DFT results

formula, symmetry, case, theory, remark, result
4H-silicon carbide, -, "C vacancy next to C-site F (V(C)–F(C)), hk configuration on the C sublattice, M = 0 μB (q = +1) and 1 μB (q = 0), metastable geometry in the 0 charge state", DD-r2SCAN, it has rearranged away from the named sites, (+1/0) thermodynamic transition level above the valence band edge 2.46 eV; (+1/0) thermodynamic transition level below the conduction band edge 1.05 eV
ordered Ga₀.₁₂₅Al₀.₈₇₅N, Cm, "N-site Se (Se(N)), ordered alloy, 4b site with 3 Al and 1 Ga nearest neighbors at an average distance of 1.90 Å", DD-RSH-CAM, a lower state may be missing; this method missed its lab check, (+1/0) thermodynamic transition level above the valence band edge 5.52 eV; (+1/0) thermodynamic transition level below the conduction band edge 0.47 eV; (0/−1) thermodynamic transition level above the valence band edge 5.87 eV; (0/−1) thermodynamic transition level below the conduction band edge 0.12 eV